Computed values

Compound; Space group; System; Theory; Result
Zr3Cu; P4/mmm; -; r2SCAN; "vibrational free energy at 50 K 24 meV per atom; vibrational free energy at 100 K 19 meV per atom; vibrational free energy at 200 K -4 meV per atom; vibrational free energy at 298 K -39 meV per atom; vibrational free energy at 600 K -189 meV per atom; vibrational free energy at 1000 K -447 meV per atom"
hexagonal SmCsS₂; #194; CB electrons; r²SCAN with spin–orbit coupling; "thermoelectric power at 600 K and a carrier density of 1e+18 cm⁻³ -612 μV/K; thermoelectric power at 600 K and a carrier density of 1e+19 cm⁻³ -414 μV/K; thermoelectric power at 600 K and a carrier density of 1e+20 cm⁻³ -222 μV/K; thermoelectric power at 600 K and a carrier density of 1e+21 cm⁻³ -70 μV/K"